Simulation summary

At the optB88-vdW//rev-vdW-DF2 level, Al/Ru-terminated RuAl(110) with adsorbed Al(C2H5) (remark: the same calculation in rev-vdW-DF2 missed its lab check) shows a formation energy (reference species: Al(s), CH4(g), H2(g)) of -0.31 eV. According to r²SCAN, Ge on Si's site near the interface of HfO2/SiO2 on Si(001) (0.7 Å into the amorphous SiO2 from interface 2, the first interface of SiO2 with HfO2, at a site bonded to 4 O, Fermi level at the VBM of Si, against Ge and Si) (remark: one site in one model; not converged with the cell's size; not checked against measurements) has a defect formation energy E_f for q = 0 of 3.70 eV.